Simulation summary

With GGA-PBE, we obtain for ordered Si0.5Sn0.5 in #119 (3 GPa) a density of electronic states g(E) within roughly 0.2 eV on either side of the Fermi level of 0.398 states/eV per atom and an average v_F of 12.47 10⁵ m/s. With revPBE, we obtain for CoRh in P21/m (on the lattice of CoFe) a density of electronic states g(E) within roughly 0.2 eV on either side of the Fermi level of 1.433 states/eV per atom, a spin polarization P close to the Fermi level of 15.50 % and a largest local magnetic moment (spin contribution) of 1.460 μ_B. With WC, we obtain for C3 Ta2 Ti1 in #164 (uniaxial strain ∥ [0001]: -3.6%) a density of electronic states g(E) within roughly 0.2 eV on either side of the Fermi level of 0.316 states/eV per atom. With GGA-PBE, we obtain for CoSe in P63/mmc (at 6 GPa) a density of electronic states g(E) within roughly 0.2 eV on either side of the Fermi level of 0.938 states/eV per atom and an average v_F of 3.476 10⁵ m/s.